## amorphous InGaZnO_x (In/Ga/Zn molar ratio 2/1/3), O atom (bonded to 1 In, 1 Ga and 1 Zn; 3.29 Å from the defect) at interstitial H (charge -1; as a hydroxyl; nearest metals Ga at 2.4 Å, Zn at 2.5 Å, Zn at 2.5 Å, In at 2.5 Å and Zn at 2.6 Å)
DFT (r2SCAN) results
remark: not checked against measurements; a learned potential made the glass; it may ionize in a larger cell; metals trap two of the electrons, and in HSE06 such forms are almost never as stable as charge +1; includes a lasting rearrangement of the glass; without the cell's charged background, about 0.2 eV higher per unit of positive charge; with the core hole its sign may differ
O 1s binding energy shift without final-state effects, relative to the O average in the defect-free film: 0.01 eV
initial-state contribution to the O 1s binding energy shift, referenced to the same atom with no defect present: -0.38 eV

## low-density a-InGaZnO4 model with ρ = 5.53 g·cm⁻³, O atom (bonded to 3 In; to 4 In without the defect; 2.37 Å from the defect) at an O vacancy holding two H (charge +2; as one H on metal and a hydroxyl; the missing O was bonded to 3 In and 1 Ga; nearest metals Ga at 1.9 Å, In at 2.3 Å, In at 2.4 Å, In at 2.6 Å and In at 3.5 Å)
DFT (r2SCAN) results
remark: not checked against measurements; a learned potential made the glass; includes a lasting rearrangement of the glass; without the cell's charged background, about 0.2 eV higher per unit of positive charge; with the core hole its sign may differ
O 1s binding energy shift without final-state effects, relative to the O average in the defect-free film: 0.01 eV
initial-state contribution to the O 1s binding energy shift, referenced to the same atom with no defect present: 0.17 eV

## amorphous In-Ga-Zn oxide (In:Ga:Zn = 5:1:6), O atom (bonded to 2 In and 2 Zn; 3.92 Å from the defect) at interstitial H (charge -1; as H on metal; nearest metals Zn at 1.7 Å, Zn at 1.7 Å, Zn at 1.8 Å, In at 2.9 Å and Zn at 3.3 Å)
DFT (r2SCAN) results
remark: not checked against measurements; a learned potential made the glass; usually not the lowest form at this charge; includes a lasting rearrangement of the glass; without the cell's charged background, about 0.2 eV higher per unit of positive charge; with the core hole its sign may differ
O 1s binding energy shift without final-state effects, relative to the O average in the defect-free film: -0.29 eV
initial-state contribution to the O 1s binding energy shift, referenced to the same atom with no defect present: -0.10 eV

## amorphous InGaZnO_x (In/Ga/Zn molar ratio 3/1/1), O atom (bonded to 2 Ga and 1 Zn; 2.61 Å from the defect) at interstitial H (charge -1; as a hydroxyl; nearest metals Zn at 2.3 Å, Zn at 2.4 Å, Ga at 2.5 Å, Ga at 2.6 Å and In at 2.6 Å)
DFT (r2SCAN) results
remark: not checked against measurements; a learned potential made the glass; it may ionize in a larger cell; metals trap two of the electrons, and in HSE06 such forms are almost never as stable as charge +1; without the cell's charged background, about 0.2 eV higher per unit of positive charge; with the core hole its sign may differ
O 1s binding energy shift without final-state effects, relative to the O average in the defect-free film: 0.05 eV
initial-state contribution to the O 1s binding energy shift, referenced to the same atom with no defect present: -0.24 eV

## amorphous InGaZnO_x (In/Ga/Zn molar ratio 3/2/1), O atom (bonded to 3 In; to 4 In without the defect; 2.91 Å from the defect) at interstitial H (charge -1; as a hydroxyl; nearest metals Ga at 2.3 Å, Zn at 2.5 Å, Ga at 2.6 Å, In at 2.8 Å and In at 2.8 Å)
DFT (r2SCAN) results
remark: not checked against measurements; a learned potential made the glass; metals trap two of the electrons, and in HSE06 such forms are almost never as stable as charge +1; includes a lasting rearrangement of the glass; without the cell's charged background, about 0.2 eV higher per unit of positive charge; with the core hole its sign may differ
O 1s binding energy shift without final-state effects, relative to the O average in the defect-free film: -0.48 eV
initial-state contribution to the O 1s binding energy shift, referenced to the same atom with no defect present: -0.34 eV

## amorphous InGaZnO_x (In/Ga/Zn molar ratio 5/1/3), O atom (bonded to 3 In; 1.91 Å from the defect) at interstitial H (charge +1; as a hydroxyl; nearest metals In at 2.3 Å, In at 2.5 Å, In at 2.6 Å, Ga at 2.6 Å and In at 3.2 Å)
DFT (r2SCAN) results
remark: not checked against measurements; a learned potential made the glass; without the cell's charged background, about 0.2 eV higher per unit of positive charge; with the core hole its sign may differ
O 1s binding energy shift without final-state effects, relative to the O average in the defect-free film: -0.21 eV
initial-state contribution to the O 1s binding energy shift, referenced to the same atom with no defect present: 0.40 eV

## amorphous In-Ga-Zn oxide (In:Ga:Zn = 4:1:1), O atom (bonded to 4 In; 3.27 Å from the defect) at an O vacancy holding two H (charge +2; as one H on metal and a hydroxyl; the missing O was bonded to 3 In and 1 Zn; nearest metals Zn at 1.9 Å, In at 2.1 Å, In at 2.2 Å, In at 2.4 Å and In at 3.6 Å)
DFT (r2SCAN) results
remark: not checked against measurements; a learned potential made the glass; without the cell's charged background, about 0.2 eV higher per unit of positive charge; with the core hole its sign may differ
O 1s binding energy shift without final-state effects, relative to the O average in the defect-free film: 0.53 eV
initial-state contribution to the O 1s binding energy shift, referenced to the same atom with no defect present: 0.08 eV

## amorphous InGaZnO_x (In/Ga/Zn molar ratio 1/1/2), O atom (bonded to 1 In, 1 Ga and 1 Zn; 2.75 Å from the defect) at interstitial H (charge +1; as a hydroxyl; nearest metals Zn at 2.5 Å, Zn at 2.6 Å, In at 2.7 Å, In at 2.8 Å and Ga at 2.9 Å)
DFT (r2SCAN) results
remark: not checked against measurements; a learned potential made the glass; includes a lasting rearrangement of the glass; without the cell's charged background, about 0.2 eV higher per unit of positive charge; with the core hole its sign may differ
O 1s binding energy shift without final-state effects, relative to the O average in the defect-free film: -0.17 eV
initial-state contribution to the O 1s binding energy shift, referenced to the same atom with no defect present: 0.05 eV

## amorphous InGaZnO_x (In/Ga/Zn molar ratio 1/1/4), O atom (of a hydroxyl; neighbours Ga at 1.90 Å (which has 4 O), Zn at 2.04 Å (4 O); H at 0.981 Å; 0.98 Å from the defect) at interstitial H (charge +1; as a hydroxyl; nearest metals Ga at 2.4 Å, Zn at 2.6 Å, In at 2.6 Å, Ga at 3.1 Å and Ga at 3.5 Å)
DFT (r2SCAN) results
remark: not checked against measurements; a learned potential made the glass; without the cell's charged background, about 0.2 eV higher per unit of positive charge; with the core hole its sign may differ
O 1s binding energy shift without final-state effects, relative to the O average in the defect-free film: 1.10 eV
initial-state contribution to the O 1s binding energy shift, referenced to the same atom with no defect present: 1.55 eV

## amorphous In-Ga-O with In:Ga = 1:1, O atom (bonded to 2 In and 1 Ga; 2.90 Å from the defect) at an O vacancy (charge 0; the missing O was bonded to 3 Ga; nearest metals Ga at 1.5 Å, Ga at 1.7 Å, Ga at 2.5 Å, In at 3.0 Å and Ga at 3.3 Å)
DFT (r2SCAN) results
remark: not checked against measurements; a learned potential made the glass; with the core hole its sign may differ
O 1s binding energy shift without final-state effects, relative to the O average in the defect-free film: -0.04 eV
initial-state contribution to the O 1s binding energy shift, referenced to the same atom with no defect present: 0.07 eV

## amorphous In-Zn-O with In:Zn = 1:3, O atom (bonded to 4 Zn; 2.80 Å from the defect) at an O vacancy (charge 0; the missing O was bonded to 1 In and 3 Zn; nearest metals Zn at 1.7 Å, In at 1.9 Å, Zn at 2.1 Å, Zn at 2.4 Å and Zn at 3.2 Å)
DFT (r2SCAN) results
remark: not checked against measurements; a learned potential made the glass; it may ionize in a larger cell; with the core hole its sign may differ
O 1s binding energy shift without final-state effects, relative to the O average in the defect-free film: -0.01 eV
initial-state contribution to the O 1s binding energy shift, referenced to the same atom with no defect present: 0.18 eV

## amorphous In-Zn-O with In:Zn = 1:1, O atom (bonded to 3 In and 1 Zn; 2.80 Å from the defect) at interstitial H (charge -1; as H on metal; nearest metals In at 1.7 Å, In at 1.9 Å, In at 2.7 Å, In at 2.8 Å and In at 3.4 Å)
DFT (r2SCAN) results
remark: not checked against measurements; a learned potential made the glass; usually not the lowest form at this charge; without the cell's charged background, about 0.2 eV higher per unit of positive charge; with the core hole its sign may differ
O 1s binding energy shift without final-state effects, relative to the O average in the defect-free film: 0.46 eV
initial-state contribution to the O 1s binding energy shift, referenced to the same atom with no defect present: 0.17 eV

## amorphous In-Zn-O with In:Zn = 5:1, O atom (bonded to 4 In; 2.99 Å from the defect) at an O vacancy (charge 0; the missing O was bonded to 3 In and 1 Zn; nearest metals In at 1.8 Å, Zn at 2.4 Å, In at 2.6 Å, In at 2.7 Å and In at 3.0 Å)
DFT (r2SCAN) results
remark: not checked against measurements; a learned potential made the glass; it may ionize in a larger cell; with the core hole its sign may differ
O 1s binding energy shift without final-state effects, relative to the O average in the defect-free film: 0.52 eV
initial-state contribution to the O 1s binding energy shift, referenced to the same atom with no defect present: -0.10 eV

## amorphous InGaZnO_x (In/Ga/Zn molar ratio 3/1/2), O atom (bonded to 1 In and 2 Zn; 3.93 Å from the defect) at an O vacancy holding two H (charge 0; as two H on metals; the missing O was bonded to 4 In; nearest metals In at 1.9 Å, In at 2.2 Å, In at 2.4 Å, In at 2.4 Å and Ga at 3.4 Å)
DFT (r2SCAN) results
remark: not checked against measurements; a learned potential made the glass; with the core hole its sign may differ
O 1s binding energy shift without final-state effects, relative to the O average in the defect-free film: 0.02 eV
initial-state contribution to the O 1s binding energy shift, referenced to the same atom with no defect present: -0.02 eV

## amorphous In-Ga-Zn oxide (In:Ga:Zn = 2:2:1), O atom (bonded to 2 Ga and 1 Zn; 3.47 Å from the defect) at interstitial H (charge +1; as a hydroxyl; nearest metals Ga at 2.3 Å, Zn at 2.6 Å, Ga at 2.9 Å, In at 3.1 Å and Ga at 3.2 Å)
DFT (r2SCAN) results
remark: not checked against measurements; a learned potential made the glass; includes a lasting rearrangement of the glass; without the cell's charged background, about 0.2 eV higher per unit of positive charge; with the core hole its sign may differ
O 1s binding energy shift without final-state effects, relative to the O average in the defect-free film: 0.34 eV
initial-state contribution to the O 1s binding energy shift, referenced to the same atom with no defect present: 0.04 eV

## amorphous InGaZnO_x (In/Ga/Zn molar ratio 4/2/3), O atom (neighbours Ga at 1.86 Å (which has 4 O), In at 2.18 Å (6 O), In at 2.18 Å (6 O)), pristine structure from quench run 5
DFT (r2SCAN) results
remark: not checked against measurements; a learned potential made the glass
O 1s binding energy shift without final-state effects, relative to the O average in the defect-free film: 0.32 eV